Computed values

HSE06 predicts that a B antisite on the N site adjacent to Mg on the B site (BN–MgB) in h-boron nitride [P63/mmc, No. 194] (at the measured lattice, charge 0, spin 1/2, about C1 symmetry, nucleus: N with 3 B at 1.45 to 1.47 Å, 2.52 Å from the atom with the most spin) has a principal ¹⁴N hyperfine value (smallest in size) of -0.99 MHz, a principal ¹⁴N hyperfine value (middle in size) of -1.25 MHz, a principal ¹⁴N hyperfine value (largest in size) of 2.21 MHz and a core-polarization part of the isotropic ¹⁴N hyperfine coupling of -0.93 MHz. r2SCAN+rVV10 gives the band of the bend of CH bonded to two C and Ru (the 2nd highest in wavenumber of 5 such; one mode per cell) at the reacting site before the step O-Ru(C5H5)* + H2O → O-Ru(OH)* + CpH (earlier: RuCp2 binds at O-H and loses Cp as CpH) on α-cristobalite SiO2(101) surface with 4.9 single silanol groups per nm² (1.6 nm² supercell) (remark: not checked against measurements) an infrared intensity (per cell, field normal to the surface) of 0.0 km/mol.